DFT results

## Fr2PuF6 (space group P-3m1, No. 164)
r2SCAN+U results
nearest neighbours (Pu–F): 2.16 Å
nearest neighbours (Fr–F): 3.14 Å

## C18H16 (space group C2/c, No. 15)
r2SCAN+rVV10 results
nearest neighbours (C–H): 1.08 Å
nearest neighbours (C–C): 1.36 Å

## H2Te2S4 (space group P1)
r2SCAN+rVV10 results
nearest neighbours (H–S): 1.36 Å
nearest neighbours (Te–S): 2.34 Å

## Cs2LiAlBr6 (space group Fm-3m, No. 225)
r2SCAN+rVV10 results
nearest neighbours (Al–Br): 2.52 Å
nearest neighbours (Li–Br): 2.77 Å
nearest neighbours (Cs–Br): 3.74 Å

## La4Ir2Au (space group Pnma)
DFT (r2SCAN) results
nearest neighbours (La–Ir): 2.84 Å
nearest neighbours (La–Au): 3.30 Å

## Mg3Rh4Sb (space group R-3m, No. 166)
DFT (r2SCAN) results
nearest neighbours (Rh–Sb): 2.63 Å
nearest neighbours (Mg–Rh): 2.65 Å

## Cs2NaTlBi2 (space group Ibam, No. 72)
r2SCAN+rVV10 results
nearest neighbours (Tl–Bi): 3.07 Å
nearest neighbours (Na–Bi): 3.27 Å
nearest neighbours (Cs–Bi): 3.85 Å

## K3SiS3 (space group C2/m, No. 12)
r2SCAN+rVV10 results
nearest neighbours (Si–S): 2.14 Å
nearest neighbours (K–S): 3.13 Å

## SrYAgS3 (space group Pnma, No. 62)
DFT (r2SCAN) results
nearest neighbours (Ag–S): 2.48 Å
nearest neighbours (Y–S): 2.77 Å
nearest neighbours (Sr–S): 2.98 Å

## Zr5MoZn4 (space group P4/mmm)
DFT (r2SCAN) results
nearest neighbours (Zr–Mo): 2.85 Å
nearest neighbours (Zr–Zn): 2.89 Å

## Ba3SrU2O9 (space group C2)
r2SCAN+U results
nearest neighbours (U–O): 2.08 Å
nearest neighbours (Sr–O): 2.45 Å
nearest neighbours (Ba–O): 2.66 Å

## ErHP4O12 (space group P21/c, No. 14)
DFT (r2SCAN) results
nearest neighbours (H–O): 1.01 Å
nearest neighbours (P–O): 1.48 Å
nearest neighbours (Er–O): 2.23 Å

## AgGa5Se8 (space group P-42m, No. 111)
r2SCAN+rVV10 results
nearest neighbours (Ga–Se): 2.38 Å
nearest neighbours (Ag–Se): 2.61 Å

## PtSnO4 (space group P2/m)
DFT (r2SCAN) results
nearest neighbours (Pt–O): 1.99 Å
nearest neighbours (Sn–O): 2.05 Å

## LiAuIn2Se4 (space group I-42m, No. 121)
r2SCAN+rVV10 results
nearest neighbours (Li–Se): 2.50 Å
nearest neighbours (Au–Se): 2.60 Å
nearest neighbours (In–Se): 2.60 Å

## RbSrRu2O8 (space group C2/m)
DFT (r2SCAN) results
nearest neighbours (Ru–O): 1.72 Å
nearest neighbours (Sr–O): 2.50 Å
nearest neighbours (Rb–O): 2.92 Å

## YFe4B4 (space group P42/n, No. 86)
DFT (r2SCAN) results
nearest neighbours (B–B): 1.73 Å
nearest neighbours (Fe–B): 2.01 Å
nearest neighbours (Y–B): 2.73 Å

## La2Ni3 (space group Immm, No. 71)
DFT (r2SCAN) results
nearest neighbours (Ni–Ni): 2.36 Å
nearest neighbours (La–Ni): 2.89 Å

## InRh4S8 (space group F-43m, No. 216)
DFT (r2SCAN) results
nearest neighbours (Rh–S): 2.34 Å
nearest neighbours (In–S): 2.47 Å

## Hf5Sn3O (space group P63/mcm, No. 193)
DFT (r2SCAN) results
nearest neighbours (Hf–O): 2.41 Å
nearest neighbours (Hf–Hf): 2.84 Å
nearest neighbours (Hf–Sn): 2.91 Å

## Sc2Cu3Si (space group P63/mmc, No. 194)
DFT (r2SCAN) results
nearest neighbours (Cu–Si): 2.47 Å
nearest neighbours (Sc–Cu): 2.78 Å

## Y4Ir13Si9 (space group Pmmn, No. 59)
DFT (r2SCAN) results
nearest neighbours (Ir–Si): 2.35 Å
nearest neighbours (Y–Ir): 3.00 Å
nearest neighbours (Y–Si): 3.04 Å

## Al(NH3)2I3 (space group C2/m, No. 12)
r2SCAN+rVV10 results
nearest neighbours (N–H): 1.02 Å
nearest neighbours (Al–N): 1.99 Å
nearest neighbours (Al–I): 2.72 Å

## SrScCu10 (space group Pmmm, No. 47)
DFT (r2SCAN) results
nearest neighbours (Cu–Cu): 2.42 Å
nearest neighbours (Sc–Cu): 2.75 Å
nearest neighbours (Sr–Cu): 2.98 Å

## Mg2Ni3As (space group R-3m, No. 166)
DFT (r2SCAN) results
nearest neighbours (Ni–As): 2.36 Å
nearest neighbours (Mg–Ni): 2.74 Å

## AlTi2Te4 (space group C2/m, No. 12)
DFT (r2SCAN) results
nearest neighbours (Ti–Te): 2.76 Å
nearest neighbours (Al–Te): 2.77 Å

## Fr2PtH6 (space group Fm-3m, No. 225)
DFT (r2SCAN) results
nearest neighbours (Pt–H): 1.64 Å
nearest neighbours (Fr–H): 3.30 Å

## SrFeF5 (space group P21/c, No. 14)
r2SCAN+U results
nearest neighbours (Fe–F): 1.87 Å
nearest neighbours (Sr–F): 2.39 Å

## TiRh8 (space group I4/mmm, No. 139)
DFT (r2SCAN) results
nearest neighbours (Rh–Rh): 2.66 Å
nearest neighbours (Ti–Rh): 2.68 Å

## RbLiPuCl6 (space group P-31c, No. 163)
r2SCAN+U results
nearest neighbours (Li–Cl): 2.59 Å
nearest neighbours (Pu–Cl): 2.61 Å
nearest neighbours (Rb–Cl): 3.30 Å

## Sc(HCO2)3 (space group R-3c)
r2SCAN+rVV10 results
nearest neighbours (H–C): 1.10 Å
nearest neighbours (C–O): 1.26 Å
nearest neighbours (Sc–O): 2.08 Å

## Pb2Zr3Se8 (space group C2/m, No. 12)
r2SCAN+rVV10 results
nearest neighbours (Zr–Se): 2.61 Å
nearest neighbours (Pb–Se): 3.01 Å